Simulation summary

compound & space group & functional & result \\
\hline
In6PtGe2O9 & Fm-3m, no. 225 & DFT (r2SCAN) & density 7.56 g/cm³; energy above competing phases -27 meV/atom; cohesive energy 4.59 eV/atom \\
AgIn3Bi & P4/nmm & DFT (r2SCAN) & calculated band gap 0.00 eV \\